formula; space group; system; functional; remark; result
cubic ordered In0.25Ga0.75Se; Pm-3m; -; HSE06; -; B0 64 GPa
Ca3MgIn4; P4/mmm; (110) surface, 13.1 Å film; HSE06; -; computed band-gap energy 0.00 eV
orthorhombic Al5LaNi2; Immm; (010) slab, 17.5 Å slab; SG4; -; work function φ 3.93 eV
δ-Al3Pd2; -; In at the Pd position (In_Pd), 1 out of 18; MS0; -; near-Fermi-level density of states (DOS, window half-width ≈ 0.4 eV) 0.218 states/eV per atom
hexagonal Al3Ca3Ge2Pd; P-62m; -; PBEsol; -; "C44 67.64 GPa; isotropic Poisson ratio (VRH) 0.217; polycrystalline longitudinal elastic wave velocity vl 5.736 km s⁻¹; polycrystalline transverse sound velocity 3.448 km s⁻¹; elastic-constant Debye temperature TD 418.6 K"
orthorhombic Al2InN3; Imm2; -; HSE06; -; "computed widest band gap in the vicinity of the Fermi level 2.918 eV; computed energy of the lowest unoccupied state relative to the highest occupied state 2.918 eV"
hexagonal CoIn8; P-62m; (10-10) slab, 6.7 Å slab; HISS; doubtful; near-Fermi-level density of states (DOS, window half-width ≈ 0.2 eV) 0.494 states/eV per atom
tetragonal FeNi3; P4/nmm; -; r2SCAN+rVV10; -; computed band-gap energy 0.00 eV
KSO4; P-1; -; RS-DDH; -; "computed widest band gap in the vicinity of the Fermi level 9.006 eV; computed energy of the lowest unoccupied state relative to the highest occupied state 9.006 eV"
wurtzite ZnSe; P63mc; Ru substituting for Zn, 1 in 18; PBEsol; doubtful: a missing or small moment may come from starting with too little spin, or none; "total spin moment per cell 2 μB; largest atomic spin magnetic moment 1.152 μB"
tetragonal AgCaCuSi2; I-4m2; -; PET-OMat-S (machine-learned potential); -; heat of formation -0.31 eV atom⁻¹
NiS3SnTi; -; As at the Sn position (As_Sn) in a sheet, 1 out of 6; PBEsol; -; near-Fermi-level density of states (DOS, window half-width ≈ 0.4 eV) 0.427 states/eV per atom
tetragonal PtRu2Sc3; P4/mmm; (101) slab, 12.2 Å slab; HSE06; -; work function φ 3.29 eV
monoclinic As3GeInZn; Cm; (010) slab, 4.1 Å slab; PBEsol; -; electron affinity (EA) 3.92 eV
monoclinic AsGa2In4P5; Pm; -; r2SCAN; -; "cell length a 5.795 Å; lattice constant b 4.081 Å; unit-cell edge length c 12.30 Å"
orthorhombic Ag2Ga5Mg; Pbam; neutral vacant Ag site (Va_Ag), supercell size: 32 atoms, reference: pure elements; MACE-MPA-0 (machine-learned potential); -; energy of formation 0.02 eV